DFT results

## Fe₃Co₇ in Amm2
GGA-PBEsol results
net magnetic moment μ: 1.77 μ_B/atom

## Hf₃Nb₂Cr₃N₈ in Pm
HSEsol results
net magnetic moment μ: 0.44 μ_B/atom

## Zr₂WVO₈ in Cmmm
LAK results
net magnetic moment μ: 0.25 μ_B/atom

## RuCo in P3m1
GGA-PBEsol results
net magnetic moment μ: 0.52 μ_B/atom

## Fe (iron) in I4/mmm, +1.6% uniaxial strain along [100], other dimensions held
r²SCAN results
net magnetic moment μ: 0.00 μ_B/atom
measured: Fe (bct, I4/mmm): saturation moment per atom 2.2 μB (40 K, 0.8 nm film on MgO(001), Au capped, polarised neutron reflection)

## HfVO₄ in Pc
r²SCAN results
net magnetic moment μ: 0.17 μ_B/atom

## WVS4 in P-6m2, +1% uniaxial strain along [1-100]
GGA-PBE results
net magnetic moment μ: 0.13 μ_B/atom

## TiSn in P3̄m1
BLYP results
net magnetic moment μ: 0.47 μ_B/atom

## Mn₂PI in Cm
GGA-PBE results
net magnetic moment μ: 0.00 μ_B/atom

## Fe4SnGe7 in Amm2, -2% biaxial strain in the (100) plane
GGA-PBEsol results
net magnetic moment μ: 0.33 μ_B/atom

## K₂AgCoF₆ in Fm3̄m, +1% biaxial strain in the (001) plane
GGA-PBE results
remark: doubtful: the cells may differ in a second way, such as a distortion that only some of them made, so their differences needn't come from the stated change
net magnetic moment μ: 0.31 μ_B/atom

## Gd2EuO3 in Imm2
GGA-PBE results
net magnetic moment μ: 0.00 μ_B/atom